DFT results

A surface Al atom (bonded to F and 3 O, and to O of the adsorbate; 1.5 Å below the adsorbate-free surface's top heavy atom) beside intact adsorbed acetylacetone (enol) on non-crystalline Al2O3 carrying 7.2 fluorine atoms per nm² of surface (adsorption density 0.90 nm⁻²) was studied in HSE06 ΔSCF on r2SCAN+rVV10 geometries (remark: its lab check passed, but had no case like this; one small patch, and a learned potential made the glass; the surface is metastable, as it has a lower form), where its Al 2p3/2 binding energy shift relative to the substrate peak equals 0.51 eV.

A N-on-S substitution neighboring a Cl-on-S substitution in 2H-tungsten disulphide (2H phase, experimental lattice constants, charge state 0, C_3v symmetry) was studied in RPBE, where its average N–W bond length over 3 bonds to the defect N equals 2.011 Å.

An O atom (bonded to 1 In, 1 Ga and 2 Zn; 3.51 Å from the defect) at an O vacancy (charge +2; the missing O was bonded to 1 Ga and 2 Zn; nearest metals Zn at 2.4 Å, Zn at 2.5 Å, Ga at 2.7 Å, In at 2.9 Å and Ga at 3.4 Å) in a-In–Ga–Zn–O with cation ratio In:Ga:Zn = 5:1:3 was studied in r2SCAN (remark: not checked against measurements; a learned potential made the glass; without the cell's charged background, about 0.2 eV higher per unit of positive charge; with the core hole its sign may differ), where its ΔE_B(O 1s, initial state) with respect to the pristine-film O average equals 0.46 eV and its initial-state O 1s core-level binding energy shift relative to the same atom in the defect-free structure equals 0.06 eV.

An O atom (neighbours Ga at 1.82 Å (which has 4 O), Ga at 1.86 Å (5 O), Ga at 2.29 Å (5 O); 2.46 Å from the defect) at an O vacancy (charge +1; the missing O was bonded to 3 Ga; nearest metals Ga at 1.7 Å, Ga at 2.0 Å, Ga at 2.8 Å, Ga at 3.1 Å and Ga at 3.4 Å) in amorphous Ga2O3 (a-Ga2O3) was studied in HSE06 on r2SCAN geometries (remark: a learned potential made the glass; it may ionize in a larger cell; this form is never the stable one in HSE06), where its atomic s spin population ρ_s in the PAW sphere equals 0.008 electrons and its p-projected spin density integrated over the atomic PAW sphere equals 0.036 electrons.

An F atom (bonded to 3 Hf of the surface) of reacted WF6 (split into F5W (on Hf and O) and F (on Hf)) on clean m-HfO2(-111) (adsorption density 0.76 nm⁻²) was studied in HSE06 ΔSCF on r2SCAN+rVV10 geometries (remark: its lab check passed, but had no case like this; other products may be lower), where its E_B(F 1s) (adsorbate-free surface E_vac = 0, calibrated to one experimental line) equals 690.53 eV.

Within transition-state theory on rev-vdW-DF2//r2SCAN+rVV10, MoOF4 adsorbed on a full inhibitor layer of (dimethylamino)trimethylsilane (bound by SiMe3(NMe2) → SiC5H14N* + ½ H2; 2.0 per nm²) on bare tungsten(110) (1.48 nm² supercell, gas pressure 10 Pa) (remark: not checked against measurements; with estimated vibrations) is found to have a log10 θ_mol,eq (fractional, non-reactive) at 400 °C of -4.1.

the gas-phase electron-impact dissociative ionization PH(OH) + e⁻ → OH⁺ + PH + 2e⁻ was studied in B2GP-PLYP-D3(BJ)//ωB97X-D3(BJ) (remark: not checked against measurements), where its 0 K thermochemical limit for the reaction equals 16.67 eV.

the gas-phase dissociation TeEtCl⁺ → TeCl⁺ + C2H5 was studied in ωB97M-V//ωB97X-D3(BJ) (remark: not checked against measurements), where its dissociation energy at 0 K equals 2.83 eV.

an extra Al atom in hydrogenated amorphous silicon carbide (SiC:H) with 42% H (charge +1, Fermi level at mid-gap, mean over cells' lowest sites) was studied in PBEsol on r2SCAN geometries (remark: not checked against measurements; the glass is a bond-switching model), where its formation energy in the Al-rich limit (bulk Al reference) equals 1.51 eV and its E_sol (ref. free Al atom) equals -2.30 eV.

Within r2SCAN+rVV10, polar orthorhombic (Pca21) Hf0.5Zr0.5O2 with Ce on 6.25% of the cation sites ((111) film at +2% biaxial strain, one quasi-random Hf15Zr15Ce2O64 cell, uniform polarization reversal with oxygen crossing the cation planes, through Pbcm) (remark: not checked against measurements) is found to have a barrier height for polarization switching of 160.2 meV per formula unit, a ΔE between final and initial polarization states, E_final − E_initial, with dopants kept on their original sites of -6.4 meV per formula unit, a P_s = ΔP/2 along the c axis of 72.3 μC/cm2 and a spontaneous polarization in the film thickness direction of 41.2 μC/cm2.

Within ωB97X-D3(BJ), the transition state of the gas-phase abstraction Ir(EtCp)(chd) + OH → Ir(cyclo[C(CH2CH2)CHCHCHCH])(chd) + H2O (doublet path; chd: 1,3-cyclohexadiene) is found to have a modulus of the imaginary frequency ω‡ of 1011 cm⁻¹, a Hirshfeld charge of the first reactant fragment of 0.14 e and a net spin population on the first reactant fragment of 0.39.

Within r2SCAN+rVV10, the reaction NH3(g) + CH3* → NH2* + CH4(g) (exchange with a surface group; the molecule's H atom bonds to the surface group's C atom, and the rest of the molecule stays on the surface) at a surface Ga atom on Si-substituted GaN(0001) (one Si at the closest equivalent top-layer position with no bond to the reaction site, surface otherwise H-covered) (H on 3 of every 4 surface atoms, including a neighbouring Ga, 1.05 nm² slab cell) is found to have a Bader charge of reacting Ga (TS) of 1.64 e, a Bader charge of reacting C (TS) of -0.47 e, a Bader charge of reacting N (TS) of -1.26 e and a Bader charge of reacting H (TS) of 0.34 e.

Within LAK, AuCu3-type LaPd3 (r2SCAN-optimized geometry) is found to have a resistivity–mean free path product, constant-λ approximation of 18.9 ×10⁻¹⁶ Ω m².

Within rev-vdW-DF2, Ti(HBr)N on N/Ti-terminated TiN(100) (remark: some starts fell apart, so it may be short-lived) is found to have a net Bader charge of the adsorbate of -0.17 e, an adsorption-induced work function change at a coverage of one adsorbate per 1.07 nm² of 0.13 eV and a wavenumber of the stiffest harmonic adsorbate mode of 1785 cm⁻¹.

Within ωB97M-V//r2SCAN+rVV10, the etch step *TiF + HF(g) → *TiF-F + H (on 1 O) (HF splitting its H-F bond; once the site has reacted with 1 HF) on TiO2 termination of the clean tetragonal SrTiO3(001) surface (1.21 nm² slab cell) (remark: not checked against measurements) is found to have an adsorption energy before reaction (negative if bound) of -0.95 eV.

the aqueous conversion of [SnCl2(H2O)2] (seesaw, singlet) to [SnCl2(H2O)] (trigonal pyramidal, singlet) (atom balance closed with H2O(liq)) was studied in ωB97M-V/SMD//B3LYP-D4 with 12 explicit outer waters and a learned potential's vibrations (remark: not checked against measurements; unsure by about 10 kJ/mol), where its Gibbs energy change under standard-state conditions at 25 °C equals 5.0 kJ mol⁻¹.

Within ωB97M-V//r2SCAN+rVV10, the reaction O-H* + SiMe3Cl + NH3 → O-SiMe3* + NH3·HCl (first ligand exchange) on low-cristobalite SiO2(101) with 4.9 single silanol groups per square nanometre (in-plane supercell area 1.63 nm²) (remark: not checked against measurements) is found to have a co-adsorption energy of both molecules before reaction, negative if bound of -1.20 eV and an energy of reaction from isolated reactants to adsorbed products, before any product desorbs of -1.66 eV.

The etch step ClF(g) → Cl (on the site's own Si) + F (on the site's own Si), with the surface's Si-Si (the named bond) and Si-F parted (the first reaction of ClF near the Si-Si back bond of (*Si)3SiF) on mono-F-terminated Si(111), one F per top-layer Si (1.15 nm² slab cell) was studied in transition-state theory on r2SCAN+rVV10 (remark: this method missed its lab check on barriers; another bond may react more easily), where its log10 of the reaction rate per free site (s⁻¹) from the gas at 1 Torr and 25 °C equals -2.3, its log10 of the reaction rate per free site (s⁻¹) from the gas at 1 Torr and 250 °C equals 0.0, its log10 of the reaction rate per free site (s⁻¹) from the gas at 1 Torr and 600 °C equals 1.4, its common logarithm of the elementary-step rate constant in s⁻¹ at 25 °C, referenced to the adsorbed state equals 5.5 and its common logarithm of the elementary-step rate constant in s⁻¹ at 250 °C, referenced to the adsorbed state equals 8.7.

An O atom (bonded to 1 In, 1 Ga and 1 Zn; to 1 In, 1 Ga and 2 Zn without the defect; 2.54 Å from the defect) at an O vacancy holding one H (charge +1; as H on metal; the missing O was bonded to 2 In and 1 Ga; nearest metals In at 2.0 Å, In at 2.2 Å, Ga at 2.9 Å, Ga at 3.1 Å and Zn at 3.2 Å) in a-InGaZnO4 at a low density of 5.53 g/cm³ was studied in r2SCAN (remark: such values missed their lab check; a learned potential made the glass), where its electric quadrupole coupling constant C_Q of the O-17 nucleus equals 4.98 MHz and its EFG tensor asymmetry equals 0.71.

An H atom (neighbours Zn at 1.71 Å (which has 3 O), In at 1.99 Å (5 O), In at 2.45 Å (4 O); nearest O at 2.61 and 2.65 Å) at an O vacancy holding one H (charge +1; as H on metal; the missing O was bonded to 2 In and 2 Zn; nearest metals Zn at 1.8 Å, In at 2.1 Å, In at 2.3 Å, Zn at 2.5 Å and In at 3.1 Å) in amorphous In-Ga-Zn oxide (In:Ga:Zn = 1:1:2) was studied in HSE06 on r2SCAN geometries (remark: such values missed their lab check, which had only other elements; a learned potential made the glass), where its ²H QCC (C_Q) equals 0.043 MHz and its EFG tensor asymmetry equals 0.40.

An isolated 0.68 nm thick (110) slab of tungsten disilicide (WSi2) (I4/mmm) (slab of 3 atomic layers, ordered Cl adlayer (5.6 atoms/nm²) on the top surface, 300 K, transport along [1-10]) was studied in RPBE on rescaled r2SCAN geometries (remark: not checked against measurements), where its ballistic electrical conductance per unit width with a rigid -0.2 eV shift of the Fermi level equals 3.24 G₀/nm, its ballistic electrical conductance per unit width with a rigid -0.1 eV shift of the Fermi level equals 4.66 G₀/nm, its ballistic electrical conductance per unit width with a rigid +0.1 eV shift of the Fermi level equals 4.92 G₀/nm and its ballistic electrical conductance per unit width with a rigid +0.2 eV shift of the Fermi level equals 4.23 G₀/nm.

an isolated system of one neutral magnesium atom and one neutral aluminum atom (collision: head-on, energy: CM frame, electronic state: lowest found) was studied in scalar-relativistic r2SCAN (remark: not checked against measurements), where its r_min at 1000 eV equals 0.3557 Å and its r_min at 3000 eV equals 0.2186 Å.

Within PBE0-D3(BJ), gaseous SnCl2(NH3) is found to have a μ of 5.49 D, a HOMO energy level of -7.21 eV, a calculated HOMO/LUMO gap, ΔE_H-L of 5.79 eV, a ZPVE of 105.6 kJ mol⁻¹, a standard molar entropy S°_m(298 K) of 367 J/(mol K) and a harmonic frequency of the strongest IR band of 1166 cm⁻¹.

the dissociation of SiCl2(NH2)⁻ into SiCl(NH2) and Cl⁻ in the gas phase was studied in ωB97M-V//ωB97X-D3(BJ) (remark: not checked against measurements), where its dissociation energy at 0 K equals 1.34 eV.